First-principles data

[r2SCAN+rVV10] hydroxylated α-cristobalite SiO₂(101) with 4.9 single silanols per nm², reaction O-SiHCl2* + H2O → O-SiHCl(OH)* + HCl (co-reactant's ligand exchange; following O-H* + SiHCl3 → O-SiHCl2* + HCl; the grafted Si is bonded to one O of the surface), in-plane supercell area 1.63 nm² (remark: the saddle covers only part of the step): ν_i(TS), lower bound = 102 cm⁻¹
[PBE0-D3(BJ) on a saddle from the learned potential OrbMol-v2] abstraction reaction GeCl₂ + CH₃ → GeCl + CH₃Cl in the gas phase (remark: not checked against measurements; DFT didn't confirm this saddle): E_elec(TS) − E_elec(separated reactants) on the doublet surface = 63.9 kJ/mol
[DFT-LDA] P42/nmc tetragonal HfO₂, Ba on 3.12% of cation sites, compensating O vacancies on 1.56% of O sites, coherent with the (111) plane of the polar phase at -3% biaxial strain, in its own most stable orientation, one SQS supercell (Hf₃₁BaO₆₃) (remark: not checked against measurements; the tetragonal cell is distorted, and is tetragonal only on average): one third of the trace of the optical dielectric tensor = 5.14
[r²SCAN] Ru [P63/mmc], H migration by the interstitial mechanism, at the highest saddle for diffusion in three dimensions, H next to 3 Ru (remark: rough, from a coarse k-mesh): relaxation volume ΔV_rel = 3.5 Å^3
[HSE] cubic diamond (C), substitutional gallium, charge-state-specific ground-state geometry: minimum principal component of the elastic dipole tensor for q = 0 (positive = expansive) = 25.0 eV, intermediate principal elastic dipole component, charge 0 (sign convention: positive = expansive) = 34.6 eV, maximum eigenvalue of the elastic dipole tensor P_ij for q = 0 (positive = expansive) = 34.6 eV
[rev-vdW-DF2] substitutional Mo at the Co site 0.7 Å below the Si-terminated CoSi₂(111) surface (remark: this method missed its lab check on pure metals; the thin clean slab is slightly more stable with its upper planes slid): ΔE for host + Mo(s) → host with Mo replacing one Co + Co(s, ferromagnetic) = 1.59 eV
[PBE0-D3(BJ)//ωB97X-D3(BJ)] the gas-phase dissociative ionization e⁻ + WF5(OEt) → WF4(OEt) + F⁺ + 2 e⁻ (remark: not checked against measurements): thermodynamic threshold (T = 0 K) = 22.35 eV
[PBE0-D3(BJ)//ωB97X-D3(BJ)] the gas-phase dissociation IrCp(CNMe) → IrCp + CNMe, CNMe: methyl isocyanide (remark: not checked against measurements; a ground state's spin is unsure): bond cleavage energy at 0 K = 3.10 eV
[r2SCAN molecular dynamics] clean monoclinic HfO₂(1̄11) surface, one impact of a neutral 15 eV Ar atom, incident along the normal, aimed at a point 0.1 Å from the highest Hf atom, on a line that passes 1.69 Å from O at the top and 0.10 Å from Hf 0.9 Å below the top, slab at 0 K (remark: not checked against measurements; one trajectory, not a mean): kinetic energy E_k of Ar after scattering from the surface = 7.28 eV, kinetic energy of reflected argon normalised to its impact energy (E/E_0) = 48.5 %, Ar reflection angle (from the surface normal) = 16 °, angle through which the reflected Ar projectile is deflected from its original direction = 164 °
[RPBE//rev-vdW-DF2] the reaction Mo(CO)3* → Mo(CO)2* + CO* on Si-terminated tetragonal MoSi2(112) (remark: this method puts whole depositions too far uphill): energy of reaction with all species adsorbed separately = 0.52 eV
[PBE0-D3(BJ) on r2SCAN+rVV10 geometries] amorphous SiCN:H with a hydrogen content of 21 at.% (simulation cell Si₄₆N₃₂C₂₆H₂₈), one triplet O2 molecule, lowest-energy site in one cell, centered 2.18 Å from the nearest atom of the pristine glass, shortest contact O–H 2.04 Å (remark: not checked against measurements; the glass is a bond-switching model; the search can miss sites where the gas takes an electron or reacts; for the intact gas, which may also react with the glass; the gas is partly an ion, which semilocal DFT favours; some of the gas's spin passes to the glass; another electronic state may be lower): gas insertion energy E_ins (w.r.t. the free gas, negative for binding) = -0.04 eV
[r²SCAN] amorphous oxide with a metal composition of In:Ga:Zn = 4:1:1, O atom (bonded to 3 In and 1 Ga; 2.79 Å from the defect) at an O vacancy (charge 0; the missing O was bonded to 4 In; nearest metals In at 1.7 Å, In at 1.9 Å, In at 2.4 Å, In at 2.7 Å and In at 3.5 Å) (remark: such values missed their lab check; a learned potential made the glass): ¹⁷O quadrupolar coupling constant C_Q = 4.10 MHz, quadrupolar asymmetry parameter η_Q = 0.44
[r2SCAN + transition-state theory with a kT/h prefactor] O vacancy in the vicinity of the a-InGa₃Zn₂O₈/a-HfO₂ interface, 0.1 Å into the amorphous HfO2 from interface 2, total charge +1, reaction: H in the O vacancy → the vacancy + H on a nearby anion (remark: one path at one site in one model; not checked against measurements): log10 k_f (k_f in s⁻¹, ZPE-corrected) at 125 °C = -4.8, log10 k_f (k_f in s⁻¹, ZPE-corrected) at 400 °C = 2.7
[LAK] Ti2Sn3 [Cmce], r2SCAN structure, axes a < c < b: areal ballistic conductance for transport normal to the (111) plane = 0.237 ×10¹⁵ S/m²
[r2SCAN + T-matrix and Boltzmann transport] zinc-blende InP [F4̄3m, no. 216], boron replacing indium, neutral charge state, defect density 1×10²⁰ cm⁻³ (remark: this method missed its lab check): mean phonon-defect scattering rate τ⁻¹ at 0.5 THz from the force-constant perturbation V_K alone = 0.041 ns⁻¹, mean phonon-defect scattering rate τ⁻¹ at 1 THz from the force-constant perturbation V_K alone = 1.0 ns⁻¹, mean phonon-defect scattering rate τ⁻¹ at 1.5 THz from the force-constant perturbation V_K alone = 11 ns⁻¹, mean phonon-defect scattering rate τ⁻¹ at 2 THz from the force-constant perturbation V_K alone = 46 ns⁻¹, mean phonon-defect scattering rate τ⁻¹ at 3 THz from the force-constant perturbation V_K alone = 66 ns⁻¹
[PBEsol on rescaled r2SCAN geometries] TaP [I41md], free-standing 0.57 nm thick (001) film, 4 atomic layers, unlike faces with the top one Ta-terminated, 300 K, current along the more conductive in-plane <100> axis (remark: not checked against measurements; functionals differ widely on its moments): width-normalised Sharvin conductance G_Sh/W = 5.42 G₀/nm, ballistic Landauer conductance per cross-sectional area G/A = 0.742 ×10¹⁵ S/m², ballistic conductance per unit area relative to bulk = 14.6, σ/σ_bulk (same constant τ) = 8.30, G↑/(G↑ + G↓) in the ballistic limit (↑ = majority spin) = 60 %